WPdPt [Imm2] by r2SCAN => W 5d partial density of states at the Fermi level per eV per W atom 0.85, Pd 4d partial density of states at the Fermi level per eV per Pd atom 0.27, Pt 5d partial density of states at the Fermi level per eV per Pt atom 0.30